First-principles data

We ran HISS on a single O vacancy in the near-interface region of an amorphous Al2O3/(-201)-oriented β-Ga2O3 structure (1.0 angstroms inside the Al2O3 (amorphous) from interface 2) (remark: one site in one model; shallow levels aren't counted; a lower structure may be missing) and found that its stable charge across the gap of β-Ga2O3 is 2 e.